DFT results

| compound | symmetry | functional | remark | result |
|---|---|---|---|---|
| K3Mo2O7Cl | P6_3/mmc | PET-OMat-S (machine-learned potential) | without LO-TO splitting | highest optical phonon frequency at Γ 913 cm^-1 |
| HfGeSi4N8 | Pm | PBEsol | - | static ε_r 9.7 |